DFT results

| Compound | Symmetry | Case | Method | Remark | Surface formation energy [J/m2] |
|---|---|---|---|---|---|
| MgCuInTe3 | Cm | (010) surface, 6.6 Å film | r2SCAN meta-GGA | - | 0.4 |
| (110)-oriented MgZrPdZn surface | F$\bar{4}$3m | 4.6 Å film | PET-OMat-S (machine-learned potential) | - | 1.3 |
| (001)-oriented Pd$_{2}$Ni surface | I4/mmm | 21.8 Å film | DFT-LDA | doubtful: it includes the strain energy of another functional's geometry | 2.0 |
| V4MoMn5 | P4/mmm | (110) surface, 8.1 Å film | r²SCAN+rVV10 | doubtful: it includes the strain energy of another functional's geometry | 3.7 |